DFT results

Crystal, Space group, System, Method, Result
Sr3InO, Pm-3m, -1% biaxial strain in the (001) plane, rev-vdW-DF2, electronic DOS in a window of about ±0.2 eV centered on the Fermi energy 0.953 states/eV per atom; strain-induced change in total energy 0.832 meV/atom; mean in-plane stress (negative in compression) -0.500 GPa
InLiRbCsH6, #156, "(0001) in-plane biaxial strain of +1.6%, no out-of-plane cell relaxation", PET-MAD-S 1.6 (machine-learned potential), strain-induced change in total energy 1.185 meV/atom; mean in-plane stress (negative in compression) 0.663 GPa
calcium wolframate, #88, [001] axis strained uniaxially by -2%, PBEsol, calculated smallest direct gap 4.085 eV
Al2HgSe2Te2, #5, -, PET-OMat-S (machine-learned potential), B0 28 GPa